First-principles data

We ran DFT-r2SCAN on Cd₃ZnSe₄ in R3m and found that its cell volume per atom is 27 A^3/atom.
We ran DFT-PBEsol on Fe₄Co₄PtNi in Amm2 and found that its cell volume per atom is 11 A^3/atom.
We ran HISS on Lu₃Sc₃Al₂N in Fmm2 and found that its cell volume per atom is 21 A^3/atom.
We ran DFT-r2SCAN on CaPb₂Hf₃O₉ in Cmmm and found that its cell volume per atom is 14 A^3/atom.
We ran r2SCAN+rVV10 on Hf3TaN in Pm-3m and found that its cell volume per atom is 17 A^3/atom.
When yttrium zirconate (Y₂Zr₂O₇) in Fd3̄m (+3.6% [001] uniaxial strain) is calculated with DFT-r2SCAN, the cell volume per atom is 13 A^3/atom.
We ran optB88-vdW on MgHg₂ZnTe₄ in Pmm2 (-3% [001] uniaxial strain) and found that its cell volume per atom is 34 A^3/atom.
We ran DFT-r2SCAN on ZnMn₂TiO₆ in R3 ((0001)-plane biaxial strain: -1.5%) and found that its cell volume per atom is 10 A^3/atom.